With DFT (r2SCAN), we obtain for tetragonal TaP (tantalum monophosphide) (I41md) an enthalpy of formation of -1.02 eV per atom.